DFT results

* cubic Cu [Fm$\bar{3}$m, no. 225], pair of substitutional silver (replacing copper) and interstitial boron atoms, separated by 4.07 Å, 1 host atom adjacent to both, 6 Cu around B, 108-site supercell: PBEsol on rescaled r2SCAN geometries (remark: not checked against measurements; the lone B has another site of nearly the same energy) binding energy (positive for attraction) 0.003 eV